First-principles data

LiCuI2 (space group Pmn21) | PET-OMAD-S (machine-learned potential) | cell volume per atom: 29 Å³/atom
ordered SnS0.2Te0.8 (space group I4/mmm) | PET-OMAD-S (machine-learned potential) | elastic stiffness constant C44: 8.54 GPa
Co7Ir3 (space group P3m1) | r2SCAN | magnetization M: 1.5 μ_B/atom
Pb4SnSe5 (space group I4/mmm) | GFN1-xTB (tight binding) | cell volume per atom: 25 Å³/atom
Zn7S5Se2 (space group I-4m2) | PBE+D3 | cell volume per atom: 21 Å³/atom
rhombohedral perovskite LaAlO3, at 6 GPa | PBEsol | length of lattice vector a: 5.301 Å | c-axis lattice parameter: 12.93 Å | ρ: 6.775 g/cm^3 | avg. NN distance r_NN: 1.999 Å | shortest Al–X distance (X in the first shell): 1.879 Å | maximum distance from Al to its first-shell neighbors: 1.879 Å; vs observed: LaAlO3 (perovskite, R-3c) at ambient pressure: density = 6.532 g/cm³ (from unit-cell volume); LaAlO3 (pseudocubic perovskite, R-3c) at ambient pressure: a = 3.792 Å (single crystal, pseudocubic cell)
HfSn2S6 (space group C2/m), at 6 GPa | PBE+D3(BJ) | maximum distance from S to its first-shell neighbors: 2.574 Å | relative volume change: -11.50 %
SnPbO2 (space group P4mm), -4.5% biaxial strain in the (001) plane, other dimensions held | r2SCAN+rVV10 | strain energy per atom: 51.01 meV per atom | average in-plane stress (tensile positive): -10.69 GPa
ordered Mg0.6Zn0.4O (space group R-3m), at 8 GPa | PBE | relative volume change: -4.504 %
YSc2InN4 (space group Cm), [100] axis strained uniaxially by +1.5% | PBEsol | hole effective mass m_h* harmonically averaged over directions: 0.413 m0 | strain energy per atom: 2.652 meV per atom | σ_uniaxial (tensile > 0): 4.770 GPa
LiAuSn2 (space group P-3m1), [0001] axis strained uniaxially by -1.5% | r2SCAN | length of lattice vector a: 4.392 Å | c-axis lattice parameter: 5.361 Å | ρ: 8.181 g/cm^3 | avg. NN distance r_NN: 2.737 Å | shortest Li–X distance (X in the first shell): 2.681 Å | maximum distance from Li to its first-shell neighbors: 2.950 Å
ordered Ga0.5Al0.5N (space group P3m1) | PBE | B_0: 184 GPa
Pd2Ga (space group P-62m), lattice parameters set to Ag2Ga values | r2SCAN | avg. NN distance r_NN: 2.719 Å | Pd-site bond distance averaged over the first neighbor shell: 2.914 Å
S (space group P3221) | HSE06+D3(BJ) | theoretical VBM–CBM gap: 2.8 eV; vs observed: S (Fddd): band gap = 2.5 eV
HgZn4Se4Te (space group Imm2), +1.2% biaxial strain in the (001) plane | PBEsol+D3 | hole effective mass m_h* harmonically averaged over directions: 0.167 m0 | strain energy per atom: 1.231 meV per atom | average in-plane stress (tensile positive): 0.667 GPa
CoCuNiSn (space group F-43m) | PBEsol | magnetization M: 0.1 μ_B/atom
Sc2InN3 (space group Immm), +4.5% shear strain between [100] and [010] | PBEsol | theoretical VBM–CBM gap: 1.0 eV
Nb, -0.75% (001) biaxial strain | EAM (force field) | strain energy per atom: 1.498 meV per atom | average in-plane stress (tensile positive): -1.801 GPa
Au (space group Fm-3m), at 16 GPa | r2SCAN | N(E) within ~0.2 eV of E_F: 0.252 states/eV per atom | avg. Fermi velocity v_F: 14.72 10⁵ m/s | isotropically averaged Drude plasma energy: 9.607 eV | ⟨ρλ⟩ (orientational average): 7.963 10⁻¹⁶ Ω m²; vs observed: Au (Fm-3m) at ambient pressure: plasma energy = 8.6 eV (Drude fit to optical data)
CaGeF4 (space group P4/nmm) | PET-MAD-S 1.6+D3(BJ) (machine-learned potential) | lowest ω_opt(Γ) (< 0 if imaginary): -134.0 cm-1
TaTi2N3 (space group Cm) | r2SCAN | ρ: 8.693 g/cm^3 | avg. NN distance r_NN: 2.156 Å | length of lattice vector a: 7.489 Å | unit cell dimension b: 2.915 Å | c-axis lattice parameter: 5.747 Å | cell angle beta (conventional cell): 104.0 degrees
ordered Sn0.4Si0.6 (space group Cm), -1% (001) biaxial strain | PBEsol | length of lattice vector a: 21.30 Å | unit cell dimension b: 4.112 Å | c-axis lattice parameter: 5.926 Å | ρ: 4.273 g/cm^3 | avg. NN distance r_NN: 2.454 Å | shortest Sn–X distance (X in the first shell): 2.563 Å
Al2CS (space group R3m), -1.2% biaxial strain in the (0001) plane | r2SCAN+D3(BJ) | average electron effective mass: 0.33 m0
Y5Fe2Co3Ge (space group Cmcm) | PBE | cell volume per atom: 20 Å³/atom